{"compound": "BaCuLaO5Tl", "space_group": "P4/nmm", "method": "DFT-r2SCAN", "volumetric mass density [g cm⁻³]": 7.85, "decomposition energy ΔEd (compound minus competing phases) [meV/atom]": 27, "E_coh [eV atom⁻¹]": 4.98}
{"compound": "Cs2CaSnBr6", "space_group": "Fm-3m", "method": "r2SCAN+rVV10", "net spin moment [Bohr magnetons per atom]": 0.0}